Formula	System	Method	Remark	Result
CuCl + HBr → CuBr + HCl (gas-phase protonolysis)	-	r²SCAN-D4//ωB97X-D3(BJ)	the same calculation in ωB97M-V missed its lab check on transition metals' reaction enthalpies	enthalpy of reaction at 298 K -22.6 kJ/mol
metathesis reaction GaH(CH₃)₂ + BH₃ → GaH₂(CH₃) + BH₂CH₃ in the gas phase	-	PBE0-D3(BJ)//ωB97X-D3(BJ)	not checked against measurements	enthalpy of reaction at 298 K -26.5 kJ/mol
the gas-phase protolysis MoH3Cl2 + H2 → MoH4Cl + HCl	-	CCSD(T)//ωB97X-D3(BJ)	the same calculation in ωB97M-V missed its lab check on transition metals' reaction enthalpies	enthalpy of reaction at 298 K 145.8 kJ/mol
the gas-phase ligand exchange Rh(acac)(cod) + BCl3 → Rh(cod)Cl + BCl2OC(CH3)(CHC(CH3)(O))	acac: acetylacetonate, cod: 1,5-cyclooctadiene	ωB97M-V//ωB97X-D3(BJ)	not checked against measurements	enthalpy of reaction at 298 K -45.0 kJ/mol; reaction free energy ΔG at 100 °C and 1 bar -52.0 kJ/mol; reaction free energy ΔG at 200 °C and 1 bar -54.0 kJ/mol; reaction free energy ΔG at 300 °C and 1 bar -56.1 kJ/mol; reaction free energy ΔG at 400 °C and 1 bar -58.1 kJ/mol
gas-phase abstraction SiH(N(CH3)2)3 + Cl → SiH(N(CH2)(CH3))(N(CH3)2)2 + HCl	-	PW6B95-D3(BJ)//ωB97X-D3(BJ)	-	enthalpy of reaction at 298 K -55.3 kJ/mol
gas-phase abstraction Cu(P(CH3)3)(acac) + OH → Cu(P(CH2)(CH3)2)(acac) + H2O	acac: acetylacetonate	ωB97M-V//ωB97X-D3(BJ)	this method missed its lab check on transition metals' reaction enthalpies	enthalpy of reaction at 298 K -71.9 kJ/mol; reaction free energy ΔG at 100 °C and 1 bar -72.6 kJ/mol; reaction free energy ΔG at 200 °C and 1 bar -72.7 kJ/mol; reaction free energy ΔG at 300 °C and 1 bar -72.7 kJ/mol; reaction free energy ΔG at 400 °C and 1 bar -72.8 kJ/mol
bimolecular gas-phase abstraction step GeH₃ + SnCl₄ → GeH₃Cl + SnCl₃	-	r²SCAN-D4//ωB97X-D3(BJ)	-	enthalpy of reaction at 298 K -66.0 kJ/mol
gas-phase protolysis Ru(CH3)Cp(CO)2 + CH3CH2OH → Ru(CH3CH2O)Cp(CO)2 + CH4	-	ωB97M-V//ωB97X-D3(BJ)	this method missed its lab check on transition metals' reaction enthalpies	enthalpy of reaction at 298 K 4.0 kJ/mol; reaction free energy ΔG at 100 °C and 1 bar 16.9 kJ/mol; reaction free energy ΔG at 200 °C and 1 bar 21.2 kJ/mol; reaction free energy ΔG at 300 °C and 1 bar 25.6 kJ/mol; reaction free energy ΔG at 400 °C and 1 bar 30.2 kJ/mol
metathesis reaction SiBr₂(CH₃)₂ + Al(CH₃)₃ → SiBr(CH₃)₃ + Al(CH₃)₂Br in the gas phase	-	r²SCAN-D4//ωB97X-D3(BJ)	not checked against measurements	enthalpy of reaction at 298 K -80.9 kJ/mol
insertion reaction AlH(CH₃)₂ + SiHCl → AlH(SiHClCH₃)(CH₃) in the gas phase	-	CCSD(T)//ωB97X-D3(BJ)	an atom bridges the metal and another atom in the product	enthalpy of reaction at 298 K -184.8 kJ/mol
metathesis reaction RhF₆ + SiCl₄ → RhClF₅ + SiCl₃F in the gas phase	-	ωB97M-V//ωB97X-D3(BJ)	not checked against measurements	enthalpy of reaction at 298 K -104.7 kJ/mol; reaction free energy ΔG at 100 °C and 1 bar -119.3 kJ/mol; reaction free energy ΔG at 200 °C and 1 bar -123.1 kJ/mol; reaction free energy ΔG at 300 °C and 1 bar -126.9 kJ/mol; reaction free energy ΔG at 400 °C and 1 bar -130.6 kJ/mol
formation of Nb((CH₃)₃CNH)(N(CH₃)₂)3(NH₂NH) from Nb((CH₃)₃CN)(N(CH₃)₂)3 and N₂H₄ in the gas phase	-	r²SCAN-D4//ωB97X-D3(BJ)	not checked against measurements	enthalpy of reaction at 298 K -46.8 kJ/mol
gas-phase protolysis MoH2Cp2 + HN(CH3)2 → MoH(N(CH3)2)Cp2 + H2	-	ωB97M-V//ωB97X-D3(BJ)	this method missed its lab check on transition metals' reaction enthalpies	enthalpy of reaction at 298 K 53.7 kJ/mol; reaction free energy ΔG at 100 °C and 1 bar 72.6 kJ/mol; reaction free energy ΔG at 200 °C and 1 bar 77.3 kJ/mol; reaction free energy ΔG at 300 °C and 1 bar 81.7 kJ/mol; reaction free energy ΔG at 400 °C and 1 bar 85.8 kJ/mol
metathesis reaction GaH₂(C₂H₅) + SiH₄ → GaH₃ + SiH₃CH₂CH₃ in the gas phase	-	PW6B95-D3(BJ)//ωB97X-D3(BJ)	not checked against measurements	enthalpy of reaction at 298 K -10.2 kJ/mol
metathesis reaction MoO₂(CH₃)Br + Al(CH₃)₃ → MoO₂(CH₃)₂ + Al(CH₃)₂Br in the gas phase	-	PW6B95-D3(BJ)//ωB97X-D3(BJ)	not checked against measurements	enthalpy of reaction at 298 K -25.8 kJ/mol
the gas-phase ligand exchange SiF4 + SiH2Cl2 → SiHF3 + SiHCl2F	-	PW6B95-D3(BJ)//ωB97X-D3(BJ)	not checked against measurements	enthalpy of reaction at 298 K -0.9 kJ/mol
the gas-phase ligand exchange HfHI3 + AlH3 → HfH2I2 + AlH2I	-	ωB97M-V//ωB97X-D3(BJ)	not checked against measurements	enthalpy of reaction at 298 K 43.0 kJ/mol; reaction free energy ΔG at 100 °C and 1 bar 32.4 kJ/mol; reaction free energy ΔG at 200 °C and 1 bar 28.7 kJ/mol; reaction free energy ΔG at 300 °C and 1 bar 24.8 kJ/mol; reaction free energy ΔG at 400 °C and 1 bar 20.8 kJ/mol
gas-phase reaction Ru(C2H5)Cp(CO)2 + SiF(OH)(OSiH3)2 → Ru(OSiF(OSiH3)2)Cp(CO)2 + C2H6	second reactant: a molecular model of a silanol beside a fluoride; surface modeled: silica	ωB97M-V//ωB97X-D3(BJ)	not checked against measurements	enthalpy of reaction at 298 K -36.8 kJ/mol; reaction free energy ΔG at 100 °C and 1 bar -15.8 kJ/mol; reaction free energy ΔG at 200 °C and 1 bar -9.7 kJ/mol; reaction free energy ΔG at 300 °C and 1 bar -3.4 kJ/mol; reaction free energy ΔG at 400 °C and 1 bar 3.1 kJ/mol
gas-phase reaction of Al(CH₃CH(CH₃)O)(CH₃)₂ with CH₃SH to form Al(CH₃S)(CH₃)₂ and CH₃CH(CH₃)OH	-	r²SCAN-D4//ωB97X-D3(BJ)	-	enthalpy of reaction at 298 K 32.7 kJ/mol
metathesis reaction WH₂F₄ + BH₃ → WH₃F₃ + BH₂F in the gas phase	-	PBE0-D3(BJ)//ωB97X-D3(BJ)	not checked against measurements	enthalpy of reaction at 298 K -64.8 kJ/mol
the gas-phase protolysis Hf(N(CH3)2)3Cp + N2H4 → Hf(N(CH3)2)3(NH2NH) + CpH	-	PBE0-D3(BJ)//ωB97X-D3(BJ)	the same calculation in ωB97M-V missed its lab check on transition metals' reaction enthalpies	enthalpy of reaction at 298 K 54.7 kJ/mol
the gas-phase insertion NbF5 + SiHCl → Nb(SiHClF)F4	-	PBE0-D3(BJ)//ωB97X-D3(BJ)	the same calculation in ωB97M-V missed its lab check on transition metals' reaction enthalpies	enthalpy of reaction at 298 K -172.9 kJ/mol
gas-phase protolysis Ni(CH2CHCH2)Cp + HBr → NiCpBr + CH3CHCH2	-	PW6B95-D3(BJ)//ωB97X-D3(BJ)	the same calculation in ωB97M-V missed its lab check on transition metals' reaction enthalpies	enthalpy of reaction at 298 K -93.6 kJ/mol
insertion reaction WF₆ + SiHCl → W(SiHClF)F₅ in the gas phase	-	r²SCAN-D4//ωB97X-D3(BJ)	the same calculation in ωB97M-V missed its lab check on transition metals' reaction enthalpies	enthalpy of reaction at 298 K -166.9 kJ/mol
metathesis reaction NbH₂Cl₃ + SiH₄ → NbH₃Cl₂ + SiH₃Cl in the gas phase	-	CCSD(T)//ωB97X-D3(BJ)	not checked against measurements	enthalpy of reaction at 298 K 42.4 kJ/mol
gas-phase ligand exchange Cp2WH2 + TiCl₄ → Cp2W(H)Cl + TiHCl₃	-	ωB97M-V//ωB97X-D3(BJ)	not checked against measurements	enthalpy of reaction at 298 K 94.2 kJ/mol; reaction free energy ΔG at 100 °C and 1 bar 87.5 kJ/mol; reaction free energy ΔG at 200 °C and 1 bar 85.8 kJ/mol; reaction free energy ΔG at 300 °C and 1 bar 84.0 kJ/mol; reaction free energy ΔG at 400 °C and 1 bar 82.2 kJ/mol
vapor-phase conversion of TiF₄ to Ti(CH₃C(O)O)F₃ by protonolysis with CH₃C(O)OH (byproduct HF)	-	ωB97M-V//ωB97X-D3(BJ)	this method missed its lab check on transition metals' reaction enthalpies	enthalpy of reaction at 298 K 24.7 kJ/mol; reaction free energy ΔG at 100 °C and 1 bar 30.4 kJ/mol; reaction free energy ΔG at 200 °C and 1 bar 32.3 kJ/mol; reaction free energy ΔG at 300 °C and 1 bar 34.1 kJ/mol; reaction free energy ΔG at 400 °C and 1 bar 35.9 kJ/mol
the gas-phase ligand exchange NbI5 + TiCl4 → NbClI4 + TiCl3I	-	CCSD(T)//ωB97X-D3(BJ)	not checked against measurements	enthalpy of reaction at 298 K 3.1 kJ/mol
metathesis reaction Ti(CH₃)Cl₃ + AlH(CH₃)₂ → TiH(CH₃)Cl₂ + Al(CH₃)₂Cl in the gas phase	-	ωB97M-V//ωB97X-D3(BJ)	not checked against measurements	enthalpy of reaction at 298 K 10.3 kJ/mol; reaction free energy ΔG at 100 °C and 1 bar 3.9 kJ/mol; reaction free energy ΔG at 200 °C and 1 bar 2.3 kJ/mol; reaction free energy ΔG at 300 °C and 1 bar 0.6 kJ/mol; reaction free energy ΔG at 400 °C and 1 bar -1.0 kJ/mol
In(NH₂)₂F + NH₃ → In(NH₂)₃ + HF (gas-phase protonolysis)	-	CCSD(T)//ωB97X-D3(BJ)	-	enthalpy of reaction at 298 K 55.4 kJ/mol
gas-phase ligand exchange Mo((CH3)3CN)2Cl2 + BH3 → MoH((CH3)3CN)2Cl + BH2Cl	-	PBE0-D3(BJ)//ωB97X-D3(BJ)	not checked against measurements	enthalpy of reaction at 298 K 25.3 kJ/mol
gas-phase ligand exchange Pt(CH3)3Cp + Al(CH3)3 → Pt(CH3)4 + Al(CH3)2Cp	-	ωB97M-V//ωB97X-D3(BJ)	not checked against measurements	enthalpy of reaction at 298 K 128.2 kJ/mol; reaction free energy ΔG at 100 °C and 1 bar 124.9 kJ/mol; reaction free energy ΔG at 200 °C and 1 bar 123.5 kJ/mol; reaction free energy ΔG at 300 °C and 1 bar 122.1 kJ/mol; reaction free energy ΔG at 400 °C and 1 bar 120.6 kJ/mol